## SrInP in #129
r2SCAN results
cell volume per atom: 29.1 A^3/atom

## PtS₂Cl₂ in #12, two-dimensional crystal, 2 monolayers
LDA results
E_vac − E_VBM: 6.88 eV

## B11 TiAu, Cd substituting for Ti (Cd_Ti), 1 in every 16 substituted
HSE06 results
N(E) within ~0.4 eV of EF: 0.452 states/eV per atom

## Fe₃Co₂Ga in #12
r2SCAN results
E_f: -0.13 eV/atom

## RbLi2InCl6 in R-3, (11-20) surface, 12.7 Å film
r2SCAN+rVV10 results
computed energy gap: 3.92 eV

## Ti₇Ni₃ in #186
PBEsol results
wavenumber of the lowest-lying optical phonon at the Brillouin zone centre (negative if imaginary): 67.34 cm-1

## Zr2SiGeO8 in I-4m2
HSE06+BSE results
Eb^exc of the direct-exciton ground state: 0.846 eV
energy of the first bright exciton: 5.941 eV
n_BSE(589 nm): 2.069

## CuAl2-type Ta₂Ni
r2SCAN+SOC results
N(E) within ~0.4 eV of EF: 0.829 states/eV per atom